{"formula": "ScNbCo2", "sg": "P4/mmm, no. 123", "case": "(110) surface plane, d_slab = 6.4 Å", "xc": "PBEsol+SOC", "γ_surf [J m-2]": 1.8}
{"formula": "AgCdInSe3", "sg": "Cm, no. 8", "case": "(010) surface plane, d_slab = 6.4 Å", "xc": "PBEsol+D3(BJ)", "VBM depth below vacuum [eV]": 5.5}
{"formula": "C14 Laves phase Na2Ba", "sg": "P63/mmc", "case": "In substituting for Na (site 1 of 2), 1 in 24", "xc": "DFT (r2SCAN)", "average DOS within approximately ±0.4 eV of the Fermi level [states/eV per atom]": 0.776}
{"formula": "Y4CoGa3", "sg": "Pmm2, no. 25", "case": "neutral Co-on-Ga antisite (Co(Ga)) (site 2 of 3), 32-site supercell", "xc": "r2SCAN+rVV10", "average DOS within approximately ±0.4 eV of the Fermi level [states/eV per atom]": 0.924}
{"formula": "CoPt2Ni", "sg": "Pmm2", "xc": "rev-vdW-DF2", "average DOS within approximately ±0.2 eV of the Fermi level [states/eV per atom]": 1.187, "mean Fermi velocity ⟨vF⟩ [10⁵ m/s]": 2.839, "degree of spin polarisation around EF [%]": -57.38, "largest single-site spin moment (m_max) [Bohr magnetons]": 1.883}
{"formula": "BaSeS", "sg": "Cmcm", "case": "neutral Ba vacancy, 30-atom cell, from the pure elements", "xc": "rev-vdW-DF2", "remark": "doubtful: it includes the strain energy of another functional's geometry", "E_form [eV]": 5.4}
{"formula": "Ta8Pt", "sg": "Fmmm, no. 69", "case": "Ti at the Ta position (Ti(Ta)) (next to 8 Ta), 1/32 substitution", "xc": "DFT (r2SCAN)", "substitution energy [eV]": 0.2}
{"formula": "Co3Pt5", "sg": "P4/mmm, no. 123", "xc": "PBEsol+DMFT", "largest persistent d-electron local moment in the paramagnet [Bohr magnetons]": 1.319, "max. d-shell μ_inst [Bohr magnetons]": 1.808, "quasiparticle mass enhancement 1/Z": 2.571}
{"formula": "NaCu2H2Se2O10", "sg": "C2/m, no. 12", "xc": "DFT-LDA", "largest single-site spin moment (m_max) [Bohr magnetons]": 0.270}
{"formula": "YPd2Sn", "sg": "P63/mmc, no. 194", "xc": "PET-MAD-S 1.6 (machine-learned potential)", "bulk modulus B [GPa]": 105}
{"formula": "HfZr2MoC4", "sg": "C2/m, no. 12", "xc": "hybrid DFT (HSE06)", "average DOS within approximately ±0.2 eV of the Fermi level [states/eV per atom]": 0.280}
{"formula": "pyrite-type lead(IV) oxide", "case": "Se at the O position (Se(O)), 1/16 substitution", "xc": "DFT (r2SCAN)", "calculated HOMO-LUMO energy gap ΔEHL [eV]": 0.000}
{"formula": "Cd4HgSSe4", "sg": "Imm2, no. 44", "case": "(100) surface plane, d_slab = 4.3 Å", "xc": "HISS", "EA [eV]": 3.7}
{"formula": "RhPt4Cu7", "sg": "P-3m1, no. 164", "case": "Au at the Cu position (Au(Cu)) (site 4 of 4), 14.3% Au-doped", "xc": "OFR2", "average DOS within approximately ±0.4 eV of the Fermi level [states/eV per atom]": 0.601}
{"formula": "NbRhAl2", "sg": "P4/mmm", "case": "(110) surface, 6.2 Å film", "xc": "DFT (r2SCAN)", "γ_surf [J m-2]": 2.1}
{"formula": "MgZr2Ti", "sg": "P4/mmm, no. 123", "case": "neutral H in an interstitial position (H(i)), 36-site supercell", "xc": "DFT (r2SCAN)", "maximum change in position of a host atom [Å]": 0.048}